Calculated properties

Task: estimate the PBEsol+D3(BJ) result for trigonal ZnMg₂O₃ in P3̄m1 (-1.5% strain along the [0001] axis, no transverse cell relaxation).
Answer: static εr 12.5

Q: What does PBE+U+D3(BJ)-ATM give for alpha-V2O5 in Pmmn (at 2 GPa)?
A: The static εr is 16.8.
Measurements on V2O5 (Pmmn) at ambient pressure find a static permittivity of 13.84.